Within optB86b-vdW, MgSn(CO3)2 [No. 148] is found to have a density of 3.80 g/cm^3 and an energy relative to competing phases of 45 meV/atom.

ZrSn2 [Fddd] was studied in r2SCAN+rVV10, where its density equals 8.08 g/cm^3, its energy relative to competing phases equals -79 meV/atom, its cohesive energy per atom equals 4.80 eV/atom and its density of states at the Fermi level equals 0.33 per eV per atom.

Within r2SCAN+rVV10, Ga5As3Te2Se [No. 25] is found to have a density of 5.41 g/cm^3 and a cohesive energy per atom of 3.36 eV/atom.

Within r²SCAN, Mg2Ag [No. 139] is found to have a density of 4.50 g/cm^3, an energy relative to competing phases of 10 meV/atom, a cohesive energy per atom of 2.25 eV/atom and a density of states at the Fermi level of 0.25 per eV per atom.

Ho2MgGeO6 [P21/c] was studied in r²SCAN, where its density equals 8.04 g/cm^3 and its energy relative to competing phases equals -7 meV/atom.

W5N6 [P63/mcm] was studied in r²SCAN, where its density equals 14.36 g/cm^3, its energy relative to competing phases equals 172 meV/atom, its cohesive energy per atom equals 6.58 eV/atom and its density of states at the Fermi level equals 0.02 per eV per atom.

PrThCo4 [No. 47] was studied in r²SCAN, where its density equals 8.89 g/cm^3, its energy relative to competing phases equals 31 meV/atom and its density of states at the Fermi level equals 0.65 per eV per atom.

Sc4TeS2 [No. 166] was studied in r2SCAN+rVV10, where its density equals 4.24 g/cm^3, its energy relative to competing phases equals 84 meV/atom, its cohesive energy per atom equals 5.21 eV/atom and its density of states at the Fermi level equals 0.50 per eV per atom.

Within r2SCAN+rVV10, Sr5Si7 [No. 189] is found to have a density of 3.48 g/cm^3, an energy relative to competing phases of 18 meV/atom, a cohesive energy per atom of 4.11 eV/atom and a density of states at the Fermi level of 0.23 per eV per atom.

Within r²SCAN, Hf3C2O [Immm] is found to have a density of 12.98 g/cm^3, a cohesive energy per atom of 7.86 eV/atom and a density of states at the Fermi level of 0.24 per eV per atom.

Within r²SCAN, BiSbTe3 [Pnma] is found to have a density of 6.52 g/cm^3, an energy relative to competing phases of 37 meV/atom and a cohesive energy per atom of 2.49 eV/atom.

CaO3 [Aea2] was studied in r2SCAN+U+rVV10, where its density equals 3.08 g/cm^3 and its energy relative to competing phases equals 53 meV/atom.

Within r2SCAN+rVV10, perovskite BaZrS3 [Pnma] is found to have a density of 4.34 g/cm^3, an energy relative to competing phases of -32 meV/atom and a cohesive energy per atom of 5.65 eV/atom.

Within r2SCAN+rVV10, 2H-MoS2 [P63/mmc] is found to have a density of 4.86 g/cm^3, an energy relative to competing phases of 5 meV/atom and a cohesive energy per atom of 5.02 eV/atom. Experimentally, it has a density of 5.06 g/cm³ (molybdenite) and a cohesive energy of 1488.1 kJ/mol (molybdenite-2H, 298 K, enthalpy of atomisation from thermochemical data).

Within r2SCAN+rVV10, KTiPSe5 [No. 12] is found to have a density of 3.87 g/cm^3, an energy relative to competing phases of -8 meV/atom and a cohesive energy per atom of 3.75 eV/atom.

Within r2SCAN+U, Li4V3OF11 [No. 1] is found to have a density of 3.36 g/cm^3 and an energy relative to competing phases of 38 meV/atom.

Bi3Se4 [R-3m] was studied in optB88-vdW, where its density equals 7.52 g/cm^3, its energy relative to competing phases equals 54 meV/atom and its density of states at the Fermi level equals 0.38 per eV per atom.

Within r2SCAN+rVV10, TiTa2Mo [No. 216] is found to have a density of 12.49 g/cm^3, an energy relative to competing phases of 130 meV/atom, a cohesive energy per atom of 6.89 eV/atom and a density of states at the Fermi level of 1.47 per eV per atom.

CuGaSnS4 [No. 74] was studied in r2SCAN+rVV10, where its density equals 4.73 g/cm^3, its energy relative to competing phases equals 36 meV/atom and its cohesive energy per atom equals 3.87 eV/atom.

Tb2PdO4 [No. 14] was studied in r²SCAN, where its density equals 8.73 g/cm^3 and its energy relative to competing phases equals 10 meV/atom.

Sr2CaRh [No. 62] was studied in r2SCAN+rVV10, where its density equals 3.90 g/cm^3, its energy relative to competing phases equals 24 meV/atom, its cohesive energy per atom equals 3.17 eV/atom and its density of states at the Fermi level equals 0.54 per eV per atom.

KBaPO4 [Pnma] was studied in r²SCAN, where its density equals 4.13 g/cm^3, its energy relative to competing phases equals -33 meV/atom and its cohesive energy per atom equals 5.41 eV/atom. Experimentally, KBaPO4 (Pnma) has a density of 4.14 g/cm³ (Eu-doped).

Within r²SCAN, Ag2GeSeS2 [No. 36] is found to have a density of 5.07 g/cm^3, an energy relative to competing phases of 7 meV/atom and a cohesive energy per atom of 3.28 eV/atom.

Within r²SCAN, AuCu3-type USn3 is found to have a density of 9.67 g/cm^3, an energy relative to competing phases of -7 meV/atom, a cohesive energy per atom of 4.06 eV/atom and a density of states at the Fermi level of 0.75 per eV per atom. Experimentally, USn3 (Pm-3m) has a density of 10 g/cm³ (X-ray diffraction).